DFT results

Q: What does r²SCAN give for the (111) surface of L12 Pd3Fe [Pm-3m] (6.6 Å film) (remark: doubtful: it includes the strain energy of another functional's geometry)?
A: The surface energy is 1.61 J/m2.

Q: What does PBEsol+D3(BJ) give for trigonal ZnSiN2 (11-20) [P3m1] (slab thickness = 7.6 Å) (remark: doubtful: it includes the strain energy of another functional's geometry)?
A: The surface energy is 1.64 J/m2.

Task: estimate the r²SCAN result for marcasite FeTe2 (010) [Pnnm] (slab thickness = 12.5 Å) (remark: doubtful: it includes the strain energy of another functional's geometry).
Answer: surface energy 0.96 J/m2

Task: estimate the PET-OMat-S (machine-learned potential) result for orthorhombic Hf2Mo2CN (100) [Cmmm] (slab thickness = 13.9 Å).
Answer: surface energy 1.72 J/m2